Within revPBE, L10 NiCu (P4/mmm) (remark: without LO-TO splitting) is found to have a highest Γ-point phonon frequency of 262 cm^-1.